With r2SCAN, we obtain for orthorhombic Fe3 Ni1 P2 (Amm2, orthorhombic) a shear modulus of 95 GPa and a Young's modulus of 242 GPa.
Calculations on A15 Nb3Te with PBEsol yield a shear modulus of 95 GPa and a Young's modulus of 243 GPa.
Calculations on orthorhombic N1 Sc1 Ti2 (Cmmm, orthorhombic) with PBEsol yield a shear modulus of 72 GPa and a Young's modulus of 181 GPa.
Calculations on monoclinic ordered Bi2Se0.5S2.5 (C2/m, monoclinic) with r²SCAN+rVV10 yield a shear modulus of 20 GPa and a Young's modulus of 49 GPa.
With r²SCAN+rVV10, we obtain for monoclinic K1 Nb4 O18 Sb5 (Cm, monoclinic) a shear modulus of 51 GPa and a Young's modulus of 124 GPa.
With r2SCAN, we obtain for tetragonal C1 N1 Ta2 (P4/mmm, tetragonal) a shear modulus of 191 GPa and a Young's modulus of 484 GPa.
Calculations on MgTeO3 (Pnma) with r²SCAN+U yield a shear modulus of 63 GPa and a Young's modulus of 155 GPa.
With r²SCAN+rVV10, we obtain for monoclinic Bi8 Ga15 Mn1 P8 (C2, monoclinic) a shear modulus of 32 GPa and a Young's modulus of 82 GPa.
Calculations on tetragonal In1 Rh2 Y2 (P4/mbm, tetragonal) with r2SCAN yield a shear modulus of 33 GPa and a Young's modulus of 90 GPa.
Calculations on orthorhombic MoB4 (molybdenum tetraboride) (Immm, orthorhombic) with r²SCAN+rVV10 yield a shear modulus of 256 GPa and a Young's modulus of 593 GPa.
Calculations on orthorhombic B1 N1 Nd1 (Cmcm, orthorhombic) with r2SCAN yield a shear modulus of 98 GPa and a Young's modulus of 243 GPa.
Calculations on monoclinic Sb1 Sc3 Te3 (P2_1/m, monoclinic) with r²SCAN+rVV10 yield a shear modulus of 29 GPa and a Young's modulus of 72 GPa.